Computed values

Formula & Case & Functional & Remark & Lower limit of log10 of the uptake-rate ratio Mo(110)/SiO2 at 250 °C & Lower limit of log10 of the uptake-rate ratio Mo(110)/SiO2 at 350 °C & Upper end of the range of log10(rate on Mo(110) / rate on SiO2) for uptake at 250 °C & Upper end of the range of log10(rate on Mo(110) / rate on SiO2) for uptake at 350 °C \\
\hline
bare Mo(110) versus amorphous SiO2 with 4.1 OH per nm² & initial uptake of tricarbonyl(trimethylenemethane)ruthenium after the inhibitor butanal (100 Pa; a layer with a one-molecule gap in each cell wherever it stays), precursor at 10 Pa & transition-state theory on r2SCAN+rVV10 (no better than guessing on published processes) & this method missed its lab check on sticking probabilities; first steps on ideal surfaces, not a film's selectivity; one patch of a glass that a learned potential made; the limits are for a further step that takes 1 s or no time; the reference surface relaxed to a lower form; the slab has a lower form; this approach missed its lab check on selectivity; uptake on Mo(110) is rough & -14.6 & -12.5 & -13.1 & -9.2 \\